Cs4TlI4Cl (I4), -0.8% uniaxial strain along [100] | PET-OMAD-S (machine-learned potential) | cell volume per atom 50.2 Å^3/atom
Pd4Ag (R-3m, No. 166) | PET-OMat-S (machine-learned potential) | enthalpy of formation -0.02 eV atom⁻¹